an unsupported 5-cation-layer (111) slab cleaved from ferroelectric o-Hf$_{0.5}$Zr$_{0.5}$O$_2$ (Pca21) (1:1 replacement of O with NH on both faces, 4 per face per 45 Å² cell, Hf and Zr occupying alternate planes, polar along c) was studied in PBEsol on r²SCAN+rVV10 geometries (remark: not checked against measurements; sensitive to the arrangement of H), where its vacuum level at the polarization's positive face minus that at its negative face equals -1.55 eV.
an unsupported 8-cation-layer (101) slab cleaved from ferroelectric o-ZrO$_2$ (Pca21) (polar axis c, in-plane lattice relaxed, with areas as cut, with 1 × (OH⁻ added on the positive face and H⁺ added on the negative face) per 37 Å² cell) was studied in r²SCAN on r²SCAN+rVV10 geometries (remark: not checked against measurements; sensitive to the arrangement of H), where its vacuum level at the polarization's positive face minus that at its negative face equals -0.08 eV.